Q: What does r²SCAN give for SrMg3Pd [P21/m]?
A: The Pd 4d electron count per atom (filled states) is 9.7 and the occupied Pd 4d band centre relative to E_F is -3.06 eV.